Calculated properties

According to r²SCAN, Bi2Sc4N (No. 139) has a ΔH_f of -1.10 eV per atom.

At the r²SCAN level, Au4Pt (No. 65) shows a ΔH_f of 0.07 eV per atom.

At the r²SCAN+rVV10 level, K2ZnSn2Se6 (P4/ncc) shows a ΔH_f of -0.86 eV per atom.

According to r²SCAN+rVV10, C8H24Ge4MnN2S10 (No. 82) has a ΔH_f of -0.28 eV per atom.

At the r²SCAN level, Ti3Rh2Pd2 (C2/m) shows a ΔH_f of -0.69 eV per atom.

At the r²SCAN level, In3PtMg3Ge2 (No. 189) shows a ΔH_f of -0.31 eV per atom.

According to r²SCAN, HfIn2O5 (No. 62) has a ΔH_f of -2.47 eV per atom.

According to r²SCAN, ZrPdIn2 (Cmcm) has a ΔH_f of -0.48 eV per atom.